Crystal; Theory; Remark; Log10 of an upper bound on the high-pressure rate constant in s⁻¹ (200 °C); Log10 of an upper bound on the high-pressure rate constant in s⁻¹ (300 °C); Log10 of an upper bound on the high-pressure rate constant in s⁻¹ (400 °C)
gas-phase reaction BiH2(OMe) → BiH2 + OMe; a collision-limit estimate on ωB97M-V//PBE0-D3(BJ); not checked against measurements; -6.5; -2.2; 0.8